Computed values

MEAM (force field) gives the CsCl-type PdAl (1 1 0) surface (12.9 Å film) a surface formation energy of 1.5 J m-2. r2SCAN+SOC predicts that the (010) surface of TiPtSi (Pnma) (3.8 Å film) (remark: doubtful: it includes the strain energy of another functional's geometry) has a surface formation energy of 2.2 J m-2. GGA-PBEsol gives the Sc₂GaN₃ (101̄0) surface (P3̄m1) (8.1 Å film) a surface formation energy of 2.8 J m-2. WC gives the CrPtTe₂ (112̄0) surface (P3̄m1) (6.2 Å film) (remark: doubtful: it includes the strain energy of another functional's geometry) a surface formation energy of 0.6 J m-2. GGA-PBEsol predicts that the monoclinic Y₂O₃ (1 0 0) surface (C2/m) (11.3 Å film) has a surface formation energy of 1.2 J m-2. In experiments on Y2O3 (monoclinic, C2/m), the mean surface energy is 2.78 J/m² (surface enthalpy). r²SCAN predicts that the TiVC₂ (101̄0) surface (R3̄m) (3.5 Å film) (remark: doubtful: it includes the strain energy of another functional's geometry) has a surface formation energy of 3.0 J m-2. r²SCAN gives the MgSiP₂ (0 1 0) surface (Pna2₁) (12.1 Å film) (remark: doubtful: it includes the strain energy of another functional's geometry) a surface formation energy of 0.8 J m-2. GGA-PBE predicts that the CoNiSi₄ (1 0 1) surface (P4/mmm) (9.3 Å film) has a surface formation energy of 1.3 J m-2. rigid-ion Morse (force field) gives the ZrTiO₄ (1 0 0) surface (C2/m) (12.1 Å film) a surface formation energy of 1.3 J m-2. DFT-LDA gives the (10-10) surface of wurtzite GaN (P63mc) (8.3 Å film) (remark: doubtful: it includes the strain energy of another functional's geometry) a surface formation energy of 2.0 J m-2. GGA-PBEsol gives the TiSe (0 0 1) surface (Pnma) (6.2 Å film) a surface formation energy of 1.0 J m-2. PBE+D3(BJ) predicts that the Ag₂Cu₃Al₅ (0 1 0) surface (C2/m) (4.1 Å film) (remark: doubtful: it includes the strain energy of another functional's geometry) has a surface formation energy of 1.5 J m-2.